First-principles data

(101)-oriented alpha-cristobalite SiO2 with a silanol number of 4.9 OH/nm2 (all single silanols), reaction O-SiH2(NMe2)* + H2O → O-SiH2(OH)* + HNMe2 (co-reactant's ligand exchange; following O-H* + SiH2(NMe2)2 → O-SiH2(NMe2)* + HNMe2; the grafted Si is bonded to one O of the surface), A_cell = 1.63 nm² by r2SCAN+rVV10 -> Si-O distance at the transition state (a bond that the reaction forms) 2.21 Å, H-O distance at the transition state (a bond that the reaction forms) 1.24 Å, H-N distance at the transition state (a bond that the reaction forms) 1.06 Å, O-H distance at the transition state (a bond that the reaction breaks, shorter of two) 1.17 Å, O-H distance at the transition state (a bond that the reaction breaks, longer of two) 1.61 Å, Si-N distance at the transition state (a bond that the reaction breaks) 1.87 Å